rhombohedral tin telluride (space group #160) | r2SCAN+rVV10 | average phonon frequency of the Sn atoms: 74 cm⁻¹ | average phonon frequency of the Te atoms: 84 cm⁻¹
RbSbO2 (space group C2/c) | DFT-r2SCAN | average phonon frequency of the Rb atoms: 82 cm⁻¹ | average phonon frequency of the Sb atoms: 161 cm⁻¹ | average phonon frequency of the O atoms: 381 cm⁻¹